First-principles data

Compound	Space group	System	Functional	Remark	Result
AgZn4	C2/m	(100) surface, 11.8 Å film	HSEsol	-	workfunction 4.3 eV
monoclinic CdZn2STeSe	Cm, #8	-	DFT-PBEsol	-	formation energy per atom -0.6 eV atom⁻¹
trigonal Pd2Ge	P31m, #157	Li_{Pd} center (11-fold site), site fraction 1/18	DFT-r2SCAN	-	lattice constant a 6.704 Å; c 3.469 Å; doped-site bond distance d_avg, averaged over the 11 nearest neighbours 2.826 Å; relative change in mean atomic volume 0.059 %
orthorhombic Sc6ZnAl5	Cmmm, #65	(0 1 0) face, 14.2 Å thin film	DFT-r2SCAN	-	workfunction 3.7 eV
Mg2Zn5O7	C2/m	-	mBEEF	-	theoretical widest band gap in the vicinity of the Fermi level 2.324 eV; theoretical electronic gap between occupied and empty levels 2.324 eV
tetragonal HfTiGa4Al6	I-42m, #121	-	PBEsol+DMFT	-	largest local d moment surviving at long times in the paramagnet 0.108 μ_B; largest equal-time local magnetic moment of any d shell 1.653 μ_B; ratio of the quasiparticle effective mass to the band mass 1.041
Mn2FeAl3	P4/mmm	(101) surface, 10.8 Å film	DFT-r2SCAN	doubtful: it includes the strain energy of another functional's geometry	E_surf 1.8 J/m²
trigonal RbTlS	P3m1, #156	(11-20) face, 4.3 Å thin film	DFT-PBEsol	-	E_vac − E_VBM 3.7 eV
orthorhombic ditantalum silicide (Ta2Si)	Pnma, #62	neutral Va_{Si} center, supercell size: 24 atoms	DFT-r2SCAN	-	average outward breathing displacement of the defect's nearest neighbours -0.017 Å; maximum displacement of a host atom from its unrelaxed position 0.161 Å
tetragonal MgSc2Fe	P4/mmm, #123	-	DFT-HSE06	-	DOS within ~0.2 eV of E_F 0.159 states/eV per atom
cubic tungsten dioxide (WO2)	Fm-3m, #225	(1 1 0) face, 6.9 Å thin film	DFT-r2SCAN	-	average distance from each atom to its closest neighbor 2.031 Å; vertical distance between the film's topmost and bottommost nuclei 5.433 Å; minimum distance between any two atoms 2.002 Å
tetragonal SrHfPt	P4/nmm, #129	(1 0 0) face, 11.7 Å thin film	rev-vdW-DF2	-	DOS within ~0.2 eV of E_F 1.231 states/eV per atom
tetragonal BaAu2Si	I41/amd, #141	-	SevenNet-0 (machine-learned potential)	-	stiffness matrix element C11 73.73 GPa; stiffness matrix element C12 38.37 GPa; stiffness matrix element C13 61.20 GPa; stiffness matrix element C33 144.5 GPa; stiffness matrix element C44 -7.12 GPa
hexagonal Ta2IrAl3	P63/mmc, #194	-	MACE-MPA-0 (machine-learned potential)	-	formation energy per atom -0.6 eV atom⁻¹
γ2-Mn5Al8	-	Mg_{Mn} center (next to 6 Al and 6 Mn), site fraction 1/10	HISS	doubtful	total spin moment m_s of the cell 31.05 μ_B
Zr4RhCu3	R-3m	neutral Cu-on-Zr antisite (8-fold site), 32-atom cell	DFT-HSE06	-	DOS within ~0.4 eV of E_F 0.619 states/eV per atom